DFT results

[r²SCAN+U] Ca2UF8 in I4/mmm: net moment = 0.2 μB/atom
[r²SCAN+rVV10] Na3Sc3USe8 in R-3m: net moment = 0.0 μB/atom